HSE06+D3(BJ)//r2SCAN+rVV10 gives an isolated W adatom on single-layer MoS₂ (remark: the same calculation in r2SCAN+rVV10 missed its lab check on metal adatoms; the adatom is metastable, as it's lower once it enters or rearranges the surface) an adsorption energy from the free atom (negative if bound) of -2.098 eV.
HSE06-D3//r2SCAN+rVV10 predicts that XeF₂ on hydroxyl-covered rutile SnO₂ (110) with μ1-OH and bridging OH densities of 4.7 and 4.7 nm⁻², respectively (molecular adsorbate, areal density 0.78 nm⁻²) (remark: not checked against measurements; depends on the slab's thickness) has an adsorption energy (negative if bound) of -0.44 eV.